monoclinic Hf$_{5}$Ti$_{2}$C$_{7}$ (No. 12), $\mathrm{P_{C}}$ (site 2 of 4), sublattice concentration 1/21
functional: hybrid DFT (HSE06)
substitution energy E$_{sub}$: 0.52 eV

monoclinic Na$_{2}$CoSnO$_{4}$ (No. 10), $\mathrm{Cl_{O}}$ (3-fold site), sublattice concentration 1/16
functional: DFT (PBEsol)
substitution energy E$_{sub}$: 1.97 eV

tetragonal CrMnAs (No. 129), vanadium on the manganese site, sublattice concentration 1/8
functional: DFT (PBEsol)
substitution energy E$_{sub}$: -0.47 eV

Cd5Hg2Te7 (Cm), Se substituting for Te (site 3 of 7), 1 in 21
functional: DFT (PBEsol)
substitution energy E$_{sub}$: -0.23 eV

tetragonal SrLaSi$_{4}$ (No. 119), $\mathrm{Ba_{Sr}}$, sublattice concentration 1/9
functional: DFT (PBEsol)
substitution energy E$_{sub}$: 0.19 eV

AlB2-type TiB$_{2}$, $\mathrm{Sr_{Ti}}$, sublattice concentration 1/8
functional: DFT (PBEsol)
substitution energy E$_{sub}$: 7.02 eV

hexagonal ScTe (No. 194), $\mathrm{Pb_{Sc}}$, sublattice concentration 1/16
functional: r2SCAN+SOC
remark: doubtful: it includes the strain energy of another functional's geometry
substitution energy E$_{sub}$: 2.78 eV

monoclinic Y$_{3}$Cu$_{2}$Ga$_{9}$ (No. 12), $\mathrm{Sn_{Ga}}$ (6-fold site), sublattice concentration 1/18
functional: hybrid DFT (HSE06)
substitution energy E$_{sub}$: 0.52 eV

Sn2Pt2S5Se3 (P3m1), Ga substituting for Pt (next to 6 S), 1 in 6
functional: SevenNet-l3i5+D3(BJ) (machine-learned potential)
substitution energy E$_{sub}$: -0.33 eV

orthorhombic Ca$_{2}$MgAu$_{3}$Al$_{4}$ (No. 21), $\mathrm{Sn_{Al}}$ (site 3 of 3), sublattice concentration 1/12
functional: DFT (PBEsol)
remark: doubtful: it relaxed to a cell whose proportions differ from the given one's by over 8%
substitution energy E$_{sub}$: -0.30 eV

NbVGe2Sb2 (P4mm), zirconium on the niobium site (Zr(Nb)), sublattice concentration 1/4
functional: PET-MAD-S 1.6 (machine-learned potential)
substitution energy E$_{sub}$: -0.67 eV

orthorhombic ordered PbSe$_{0.5}$Te$_{0.5}$ (No. 59), $\mathrm{Sb_{Te}}$, sublattice concentration 1/8
functional: hybrid DFT (HSE06)
remark: doubtful: it includes the strain energy of another functional's geometry
substitution energy E$_{sub}$: 1.39 eV

monoclinic Pb$_{2}$SnS$_{2}$Se (No. 6), $\mathrm{P_{S}}$ (site 4 of 4), sublattice concentration 1/8
functional: vdW-DF3-opt2
substitution energy E$_{sub}$: 1.68 eV

TaHfS3Se, iron incorporated on the tantalum sublattice in a sheet, sublattice concentration 1/6
functional: hybrid DFT (HSE06)
remark: doubtful: it includes the strain energy of another functional's geometry
substitution energy E$_{sub}$: 1.99 eV

trigonal Ge$_{3}$SeTe$_{2}$ (No. 156), $\mathrm{P_{Se}}$, sublattice concentration 1/4
functional: DFT (r2SCAN)
substitution energy E$_{sub}$: 0.96 eV

CsRb3K2As2 (P3m1), Ge substituting for As (next to 1 Cs, 3 K and 7 Rb), 1 in 8
functional: DFT (r2SCAN)
substitution energy E$_{sub}$: 2.29 eV

MgCeNi4 (F-43m), Ca substituting for Mg, 1 in 8
functional: PET-OMat-S (machine-learned potential)
substitution energy E$_{sub}$: 0.64 eV

orthorhombic La$_{2}$Pd$_{4}$AuSb$_{3}$ (No. 21), $\mathrm{Pt_{Pd}}$ (site 2 of 3), sublattice concentration 1/12
functional: DFT (r2SCAN)
remark: doubtful: it includes the strain energy of another functional's geometry
substitution energy E$_{sub}$: 0.01 eV

MgTiAuAg (F-43m), Li substituting for Ag, 1 in 8
functional: DFT (PBEsol)
substitution energy E$_{sub}$: 0.09 eV

tetragonal Zr$_{2}$Pd$_{9}$Ga (No. 123), $\mathrm{Ta_{Zr}}$, sublattice concentration 1/4
functional: optB88-vdW
remark: doubtful: it includes the strain energy of another functional's geometry
substitution energy E$_{sub}$: 1.36 eV

tetragonal MgZr$_{12}$Al$_{3}$ (No. 123), $\mathrm{Ni_{Al}}$ (site 2 of 2), sublattice concentration 1/6
functional: vdW-DF2
remark: doubtful: it includes the strain energy of another functional's geometry
substitution energy E$_{sub}$: 1.19 eV

hexagonal Mg$_{4}$In$_{3}$ (No. 176), $\mathrm{Ag_{Mg}}$ (next to 9 In and 3 Mg), sublattice concentration 1/16
functional: PET-MAD-S 1.6 (machine-learned potential)
substitution energy E$_{sub}$: 0.17 eV

Zr4RhGe (I422), Sb substituting for Ge, 1 in 4
functional: BEEF-vdW
remark: doubtful: it includes the strain energy of another functional's geometry
substitution energy E$_{sub}$: 0.49 eV

trigonal Hf$_{3}$GeCN (No. 164), $\mathrm{Si_{Ge}}$, sublattice concentration 1/6
functional: DFT (r2SCAN)
substitution energy E$_{sub}$: 0.10 eV

triclinic CdSnGePAs (No. 1), $\mathrm{S_{As}}$, sublattice concentration 1/7
functional: DFT (PBEsol)
substitution energy E$_{sub}$: -0.51 eV

orthorhombic FeGaGe (No. 70), $\mathrm{Sn_{Ge}}$, sublattice concentration 1/12
functional: DFT (PBEsol)
substitution energy E$_{sub}$: 0.37 eV

orthorhombic TeO$_{2}$ (No. 46), $\mathrm{N_{O}}$ (site 2 of 3), sublattice concentration 1/32
functional: MS1
remark: doubtful: it includes the strain energy of another functional's geometry
substitution energy E$_{sub}$: 4.42 eV

monoclinic In$_{2}$Ga$_{5}$P$_{7}$ (No. 8), $\mathrm{Sn_{In}}$ (site 2 of 2), sublattice concentration 1/4
functional: hybrid DFT (HSE06)
remark: doubtful: it includes the strain energy of another functional's geometry
substitution energy E$_{sub}$: 1.70 eV

trigonal Zr$_{5}$Ge$_{3}$O (No. 162), $\mathrm{Hf_{Zr}}$ (8-fold site), sublattice concentration 1/30
functional: DFT (PBEsol)
substitution energy E$_{sub}$: 0.18 eV

trigonal ordered In$_{0.25}$Ga$_{0.75}$As (No. 156), $\mathrm{Si_{In}}$, sublattice concentration 1/4
functional: hybrid DFT (HSE06)
remark: doubtful
substitution energy E$_{sub}$: 1.34 eV

YMn3Al4O12 (Im-3), Pb substituting for Mn, 1 in 6
functional: DFT (r2SCAN)
remark: not the ground state
substitution energy E$_{sub}$: 4.61 eV

HfGe3O8 (P2/m), Ag substituting for Ge (site 2 of 2), 1 in 12
functional: PET-OMat-S (machine-learned potential)
substitution energy E$_{sub}$: 6.45 eV